Computed values

compound & case & theory & remark & work of separation for cleavage within the IrAl, with its interfacial layer left attached [J/m^2] \\
\hline
coincidence interface of IrAl(110) with Ta-terminated WC-type TaN(0001) & coincidence-site match of 9:16 surface cells, θ = 5.9°, TaN strain -0.4%, -4.2% & r2SCAN meta-GGA & not checked against measurements; an idealized interface; the partner is strained, as a thick film wouldn't be & 3.9 \\